Simulation summary

With r²SCAN, we obtain for an O atom (neighbours Zn at 1.94 Å (which has 4 O), In at 2.03 Å (5 O), In at 2.08 Å (3 O); 3.32 Å from the defect) at interstitial H (charge -1; as H on metal; nearest metals In at 1.7 Å, Zn at 2.8 Å, Ga at 3.6 Å and Ga at 3.8 Å) in low-density amorphous InGaZnO4 (4.75 g/cm³) (remark: not checked against measurements; a learned potential made the glass; usually not the lowest form at this charge; without the cell's charged background, about 0.2 eV higher per unit of positive charge; with the core hole its sign may differ) an initial-state O 1s core-level binding energy shift relative to the O average in the defect-free film of -0.55 eV and an O 1s binding energy shift without final-state effects, relative to the same atom in the absence of the defect of -0.61 eV.